Computed values

DFT-PBEsol predicts that antipolar orthorhombic (Pbca) ZrO2 with Sc on 12.5% of the cation sites and compensating vacancies on 3.12% of the O sites (stress-free, one quasi-random Zr28Sc4O62 cell) (remark: not checked against measurements) has a shortest pseudocubic lattice parameter of 5.033 Å, an intermediate pseudo-cubic cell parameter of 5.098 Å and a largest of the three pseudocubic cell lengths of 5.206 Å.
PBEsol on HSE06 geometries predicts that an N vacancy (charge +1; 1.5 Å into the amorphous Si3N4 from the interface at the Ga face (0001) of GaN; nearest its centre are Si at 1.6 Å, Si at 1.8 Å and N at 2.4 Å) in a stack of Si3N4 on the polar faces of GaN (remark: atoms' shifts narrowly missed their lab check; one small model of the interface; a bond of the stack has broken) has an initial-state N 1s BE with the defect minus that without it, for one atom 2.8 Å from the defect center of 0.33 eV, an initial-state N 1s BE with the defect minus that without it, for one atom 3.0 Å from the defect center of 0.61 eV, an initial-state N 1s BE with the defect minus that without it, for one atom 3.2 Å from the defect center of 0.00 eV, an initial-state Ga 2p BE with the defect minus that without it, for one atom 3.2 Å from the defect center of 0.18 eV, an initial-state N 1s BE with the defect minus that without it, for one atom 3.3 Å from the defect center of 0.10 eV and an initial-state Ga 2p BE with the defect minus that without it, for one atom 3.4 Å from the defect center of 0.34 eV.
rev-vdW-DF2 predicts that one Cu atom filling a single Pt vacancy 1.0 Å beneath the Si-terminated (011) facet of PtSi (unit cell with b < a < c) (remark: this method missed its lab check on pure metals) has a reaction energy ΔE for host + Cu(s) → Cu-substituted host + Pt(s) of 1.42 eV and a solute segregation energy (zero at the corresponding site 4.0 Å deep, negative where this site is more stable) of 0.02 eV.
DFT (r2SCAN) predicts that P42/nmc-phase ZrO2 whose cation sites are 18.8% Nd and whose O sites are 4.69% vacant, the vacancies compensating the dopant (σ = 0, single SQS configuration, Zr26Nd6O61) (remark: the same calculation in r2SCAN+rVV10 missed its lab check; the tetragonal cell is distorted, and is tetragonal only on average; nearer to cubic than to tetragonal) has a total energy relative to monoclinic of -78.1 meV per formula unit.
rev-vdW-DF2 gives R-stacked bilayer H-MoTe2 in the AbA BcB configuration (compressed along the stacking direction at 0.5 GPa, stacking written bottom first, anions in caps) (remark: not checked against measurements) a potential step ΔV (upper minus lower vacuum) of -66.0 mV, a rigid-layer shear mode frequency of 17.8 cm⁻¹, an interlayer breathing mode frequency in the rigid-layer approximation of 27.4 cm⁻¹, an energy separation of the two uppermost valence bands at the K point of 78 meV and an average electrostatic potential at the top-layer atoms relative to the bottom-layer atoms of -62.0 mV.
DFT (r2SCAN) predicts that an O atom (bonded to 2 In and 1 Zn at 1.94 to 2.14 Å) in amorphous multicomponent oxide with In, Ga and Zn cations in a mole ratio of 10:1:1 (non-defective cell, melt-quench realization 4) (remark: such values missed their lab check; a learned potential made the glass) has a ¹⁷O quadrupolar coupling constant C_Q of 4.07 MHz and a ηQ of 0.42.
RPBE predicts that the Si vacancy on Si-terminated A15 Mo3Si(111) (unreconstructed surface, lowest-energy termination) (remark: not checked against measurements; this ideal face wouldn't be stable in equilibrium) has an effective formation energy for the stoichiometric composition of the bulk at 300 °C, relative to that bulk of 1.27 eV.
r²SCAN+rVV10 gives a 6-atom Mo cluster on bare Si0.5Ge0.5(100), with buckled dimers (p(2×2)) (unreacted adsorbed state) (remark: this method missed its lab check; may include a change of the surface itself; an atom lies within the surface; a larger cell may hold a lower, longer shape; rests on an intact structure that is metastable against reacting with the surface; the flat form isn't level) an energy of the heaped or upright form less the flat-lying form of -1.54 eV.
scalar-relativistic r²SCAN predicts that the Ru + Cs system (two neutral atoms in free space) (lowest state found, φ defined by V(r) = (Z_1Z_2e²/4πε_0r)φ(r)) (remark: not checked against measurements) has a screening function φ(0.35 Å) of 0.0903, a screening function φ(0.4 Å) of 0.0714, a screening function φ(0.45 Å) of 0.0580, a screening function φ(0.5 Å) of 0.0479, a screening function φ(0.6 Å) of 0.0327 and a screening function φ(0.7 Å) of 0.0220.
CCSD(T)//ωB97X-D3(BJ) predicts that the gas-phase abstraction MoO2F2 + CH3 → MoO2F + CH3F (remark: the same calculation in ωB97M-V missed its lab check on activation energies; a large T1 diagnostic; its basis overbinds saddles with such heavy atoms, so the barrier is probably too low) has an enthalpy barrier at 298 K with respect to the free reactants on the doublet potential energy surface of 120.4 kJ mol⁻¹.
rev-vdW-DF2 gives a substitutional Zn impurity at a lattice site 4.1 Å beneath the (111) surface of Cu a Zn height above the topmost atoms of the clean surface of -4.13 Å, a Δr(Zn) relative to the lattice site of 0.01 Å, a nearest-neighbor Zn–Cu distance of 2.56 Å, a q_Bader(Zn) of 0.22 e and a maximal displacement magnitude among host atoms of 0.03 Å.
r²SCAN+rVV10 gives an unsupported (110) nanosheet of 7 cation layers taken from cubic rock-salt GaN (Fm-3m) (zero adsorbate coverage) (remark: this method missed its lab check; it may have no barrier to the lower form; only metastable) a Δd_1,2/d_bulk (cation layers counted from the surface, average of both surfaces) of -12.3 %, a Δd_2,3/d_bulk (cation layers counted from the surface, average of both surfaces) of 8.4 % and a Δd_3,4/d_bulk (cation layers counted from the surface, average of both surfaces) of -1.9 %.
rev-vdW-DF2//r²SCAN+rVV10 gives the removal of one surface atom as H2O(g) on (111) surface of cubic bixbyite Y2O3, initially clean, following adsorption of 9.3 HF nm⁻² (1.94 nm² surface cell) (remark: not checked against measurements; a rebuilt layer, which a real surface needn't reach; an upper bound) a removal energy at the easiest site found, with any ligands taken from the surface of 0.80 eV.
r²SCAN+rVV10 predicts that free-standing defect-free h-BN monolayer with one Pd adatom, at 4% biaxial tensile strain (at the saddle point for penetration through the sheet) has an energy required to deform the sheet of 9.43 eV.
PBEsol on rescaled r²SCAN geometries gives a free-standing 0.75 nm thick (110) film of CoSi2 (Fm-3m, #225) (4 layers of atoms, upper face decorated with ordered nitrogen adatoms (5 nm⁻²), J ∥ [1-10], T = 300 K) (remark: not checked against measurements) a ballistic Landauer conductance per width of 5.40 G₀/nm, an area-normalized ballistic conductance of 0.557 ×10¹⁵ S/m², a ballistic conductance per unit area relative to bulk of 0.693, a (σ/τ)/(σ/τ)_bulk at equal constant τ of 0.443 and a G_bal/G_bal,clean along the same crystal direction of 0.739.
r²SCAN+rVV10 predicts that Fe on free-standing 1L h-BN with an H-passivated single-ring hexavacancy, one H on each of its 6 edge atoms (at the saddle point for penetration through the sheet) (remark: a lower path may be missing) has an energy required to deform the sheet of 0.91 eV.
r²SCAN+rVV10 predicts that the reaction C3H9Si* + H2 → C3H10Si + H* at a full inhibitor layer of chlorotrimethylsilane (bound by SiMe3Cl + H* → SiC3H9* + HCl; 2.7 per nm²) on amorphous Al2O3 with 7.2 OH per nm² (1.11 nm² cell) (remark: this method missed its lab check on layers' densities and losses; one patch of a glass that a learned potential made; the slab has a lower form) has an activation energy from the adsorbed state of 2.29 eV, a saddle-point energy relative to the isolated reactants of 2.22 eV, a ΔE_rxn (separated reactants → adsorbed products) of 1.05 eV, a reaction energy from the separated reactants to the separated products of 1.43 eV and an energy of desorption of the volatile product of 0.37 eV.
CCSD(T)//ωB97X-D3(BJ) gives the gas-phase reaction SiH2I2 + HCOOH → SiH2IOCHO + HI (remark: the same calculation in ωB97M-V missed its lab check on activation energies; its basis overbinds saddles with such heavy atoms, so the barrier is probably too low) an enthalpy of the singlet transition state relative to the separated reactants at 298 K of 67.5 kJ mol⁻¹.
scalar-relativistic Hartree-Fock gives the Li + W system (two neutral atoms in free space) (lowest electronic state found, relative to the separated-atom limit) (remark: not checked against measurements) an interaction energy at a separation of 0.4 Å of 700.2 eV, an interaction energy at a separation of 0.45 Å of 503.8 eV, an interaction energy at a separation of 0.5 Å of 369.4 eV and an interaction energy at a separation of 0.6 Å of 209.9 eV.
r²SCAN+rVV10 predicts that an individual Ne atom on a defect-free, free-standing trigonal prismatic (1H) WS2 monolayer (in the physisorbed state) has a calculated band gap at Γ for a periodic sheet of 81 atoms of 1.95 eV.
hybrid DFT (HSE06) predicts that Cl_i in cubic CdS (F-43m, #216) (remark: a lower state may be missing; this method missed its lab check) has a highest stable charge state of 1 e and a lowest stable charge state of -1 e.
DFT (r2SCAN) gives layered hexagonal (held flat) Al0.75Sc0.25N with Y on 8.33% of the cation sites (clamped to the wurtzite phase's (0001) plane at -2% biaxial strain, one quasi-random Al32Sc12Y4N48 cell) (remark: the same calculation in HSE06 missed its lab check) a calculated band gap (counting any defect levels) of 2.05 eV.
ωB97M-V/SMD//B3LYP-D4 predicts that the first transition state (TS1) for breaking the Si-N bond of the Si3N4 model cluster Si(NH2)3-N(SiH3)2 with NH3 in water (3 further explicit waters, etchant at 1 mol/L, associative path; at this point: Si-O forms and H transfer) has a Wiberg bond index of the Si–N bond to the leaving group of 0.73, an IAO atomic charge at the Si centre of 1.73 e, an IAO atomic charge on the departing N atom of -1.33 e and a Wiberg bond index of the forming Si–O bond of 0.12.
DFT-PBEsol gives polar o-HfO2 with 6.25% of the cations replaced by Nd and 1.56% of the O sites left vacant as compensation (ε_biax = -2%, (001) film, one Hf30Nd2O63 SQS, monodomain, axes: 1 long, 3 along P (P = 0 in fluorite)) (remark: not checked against measurements) a clamped-film piezoelectric coefficient d33,f along the film normal of -2.48 pm/V.